Computed values

Rb2AuCuTe2, (100)-oriented film, about 8 Å thick (on the ordered crystal's own axes) | DFT-PBEsol | freestanding-film absorptance A(193 nm): 8.059 %
Ta2Nb(10-10) [P-3m1], 16.1 Å film | DFT-r2SCAN | freestanding-film absorptance A(193 nm): 25.38 %